Simulation summary

r²SCAN gives Ti2MoMn (P4/mmm) an unscreened plasma frequency of 3.69 eV, a root-mean-square Fermi velocity of 2.52 ×10⁵ m/s, a ρλ of 9.99 ×10⁻¹⁶ Ω m², a smallest principal plasma frequency of 1.82 eV, a Drude plasma energy (maximum over directions) of 4.33 eV and a ρλ product along the best axis of 7.26 ×10⁻¹⁶ Ω m². r²SCAN predicts that LaPd<sub>4</sub>Au (F-43m, #216) has an unscreened plasma frequency of 4.41 eV, a root-mean-square Fermi velocity of 5.02 ×10⁵ m/s and a ρλ of 12.8 ×10⁻¹⁶ Ω m². r²SCAN gives Ca<sub>5</sub>LaIn<sub>3</sub> (P6<sub>3</sub>/mcm, #193) an unscreened plasma frequency of 1.93 eV, a root-mean-square Fermi velocity of 2.16 ×10⁵ m/s, a ρλ of 32.8 ×10⁻¹⁶ Ω m², a smallest principal plasma frequency of 1.66 eV, a Drude plasma energy (maximum over directions) of 2.38 eV and a ρλ product along the best axis of 20.8 ×10⁻¹⁶ Ω m². r²SCAN gives Pt<sub>4</sub>Ge<sub>2</sub>Bi<sub>3</sub> (C2/m, #12) an unscreened plasma frequency of 4.73 eV, a root-mean-square Fermi velocity of 7.36 ×10⁵ m/s, a ρλ of 16.9 ×10⁻¹⁶ Ω m², a smallest principal plasma frequency of 3.06 eV, a Drude plasma energy (maximum over directions) of 5.89 eV and a ρλ product along the best axis of 11.8 ×10⁻¹⁶ Ω m². r²SCAN predicts that V3Cu2 (I4/mmm) has an unscreened plasma frequency of 3.23 eV, a root-mean-square Fermi velocity of 2.82 ×10⁵ m/s, a ρλ of 14.1 ×10⁻¹⁶ Ω m², a smallest principal plasma frequency of 2.63 eV, a Drude plasma energy (maximum over directions) of 3.49 eV and a ρλ product along the best axis of 11.8 ×10⁻¹⁶ Ω m². r²SCAN+rVV10 gives Nb<sub>2</sub>WSeS<sub>5</sub> (Cm, #8) an unscreened plasma frequency of 2.72 eV, a root-mean-square Fermi velocity of 3.13 ×10⁵ m/s, a ρλ of 21.3 ×10⁻¹⁶ Ω m², a smallest principal plasma frequency of 0.41 eV, a Drude plasma energy (maximum over directions) of 3.35 eV and a ρλ product along the best axis of 14.3 ×10⁻¹⁶ Ω m². r²SCAN gives La<sub>2</sub>Zn<sub>4</sub>Al<sub>3</sub>Ge (P-4m2, #115) an unscreened plasma frequency of 3.67 eV, a root-mean-square Fermi velocity of 6.27 ×10⁵ m/s, a ρλ of 25.0 ×10⁻¹⁶ Ω m², a smallest principal plasma frequency of 2.62 eV, a Drude plasma energy (maximum over directions) of 4.09 eV and a ρλ product along the best axis of 21.4 ×10⁻¹⁶ Ω m². r²SCAN predicts that ordered Ca<sub>2</sub>Mg<sub>0.5</sub>Zn<sub>2.5</sub> (P4/mmm, #123) has an unscreened plasma frequency of 5.90 eV, a root-mean-square Fermi velocity of 7.21 ×10⁵ m/s, a ρλ of 11.2 ×10⁻¹⁶ Ω m², a smallest principal plasma frequency of 5.77 eV, a Drude plasma energy (maximum over directions) of 5.97 eV and a ρλ product along the best axis of 11.1 ×10⁻¹⁶ Ω m². r²SCAN predicts that Y<sub>2</sub>Ru<sub>2</sub>Al (C2/c, #15) has an unscreened plasma frequency of 2.74 eV, a root-mean-square Fermi velocity of 3.03 ×10⁵ m/s, a ρλ of 21.0 ×10⁻¹⁶ Ω m², a smallest principal plasma frequency of 2.45 eV, a Drude plasma energy (maximum over directions) of 2.94 eV and a ρλ product along the best axis of 18.5 ×10⁻¹⁶ Ω m². r²SCAN gives TaAu<sub>3</sub>Zn<sub>2</sub> (P4/mmm, #123) an unscreened plasma frequency of 6.72 eV, a root-mean-square Fermi velocity of 9.14 ×10⁵ m/s, a ρλ of 10.2 ×10⁻¹⁶ Ω m², a smallest principal plasma frequency of 5.18 eV, a Drude plasma energy (maximum over directions) of 7.37 eV and a ρλ product along the best axis of 8.41 ×10⁻¹⁶ Ω m². r²SCAN+U gives Cu8O7 (I-4m2) an unscreened plasma frequency of 0.78 eV, a root-mean-square Fermi velocity of 1.30 ×10⁵ m/s, a ρλ of 142 ×10⁻¹⁶ Ω m², a smallest principal plasma frequency of 0.75 eV, a Drude plasma energy (maximum over directions) of 0.80 eV and a ρλ product along the best axis of 121 ×10⁻¹⁶ Ω m². r²SCAN gives Sr<sub>2</sub>PdAu<sub>4</sub>Ge<sub>3</sub> (P-4m2, #115) an unscreened plasma frequency of 4.47 eV, a root-mean-square Fermi velocity of 6.23 ×10⁵ m/s, a ρλ of 16.0 ×10⁻¹⁶ Ω m², a smallest principal plasma frequency of 3.13 eV, a Drude plasma energy (maximum over directions) of 5.01 eV and a ρλ product along the best axis of 12.9 ×10⁻¹⁶ Ω m². r²SCAN gives Ir<sub>2</sub>Si<sub>3</sub> (P6<sub>3</sub>/mmc, #194) an unscreened plasma frequency of 5.86 eV, a root-mean-square Fermi velocity of 8.25 ×10⁵ m/s, a ρλ of 12.3 ×10⁻¹⁶ Ω m², a smallest principal plasma frequency of 4.34 eV, a Drude plasma energy (maximum over directions) of 6.48 eV and a ρλ product along the best axis of 10.2 ×10⁻¹⁶ Ω m². r²SCAN predicts that NiCu5Al6 (Cmmm) has an unscreened plasma frequency of 5.77 eV, a root-mean-square Fermi velocity of 9.00 ×10⁵ m/s, a ρλ of 14.6 ×10⁻¹⁶ Ω m², a smallest principal plasma frequency of 5.67 eV, a Drude plasma energy (maximum over directions) of 5.86 eV and a ρλ product along the best axis of 14.2 ×10⁻¹⁶ Ω m². r²SCAN predicts that ordered Sr<sub>0.5</sub>Ca<sub>0.5</sub>YIn<sub>2</sub> (R-3m, #166) has an unscreened plasma frequency of 4.64 eV, a root-mean-square Fermi velocity of 6.96 ×10⁵ m/s, a ρλ of 16.6 ×10⁻¹⁶ Ω m², a smallest principal plasma frequency of 4.62 eV, a Drude plasma energy (maximum over directions) of 4.64 eV and a ρλ product along the best axis of 16.6 ×10⁻¹⁶ Ω m². r²SCAN gives Bi<sub>2</sub>CdNpO<sub>8</sub> (Cmmm, #65) an unscreened plasma frequency of 1.26 eV, a root-mean-square Fermi velocity of 2.58 ×10⁵ m/s, a ρλ of 93.8 ×10⁻¹⁶ Ω m², a smallest principal plasma frequency of 0.75 eV, a Drude plasma energy (maximum over directions) of 1.85 eV and a ρλ product along the best axis of 49.7 ×10⁻¹⁶ Ω m².